First-principles data

a mean-field microkinetic model on rev-vdW-DF2 (worse than guessing on published processes) gives the thermal ALD recipe for NbSi2 on silicon-terminated NbSi2(10-12) with Nb(N(CH3)2)5 dosed before SiH3N(CH3)2 (doses: 10 Pa for 2 s then 100 Pa for 10 s, with 5 s purges) (remark: this model missed its lab check; growth from the precursor alone may be false; the model has no sink for the precursor's carbon, so any that stays limits growth; saturation is unsure, as dense layers rebuild the surface; no growth of NbSi2, with solid C favoured; that may be false, as this functional puts deposition too far uphill) a net Nb loading per cycle at T = 100 °C of 0.00 atoms/nm², a net Si loading per cycle at T = 100 °C of 0.00 atoms/nm², a net Nb loading per cycle at T = 200 °C of 0.00 atoms/nm², a net Si loading per cycle at T = 200 °C of 0.00 atoms/nm², a net Nb loading per cycle at T = 300 °C of 0.00 atoms/nm² and a net Si loading per cycle at T = 300 °C of 0.00 atoms/nm².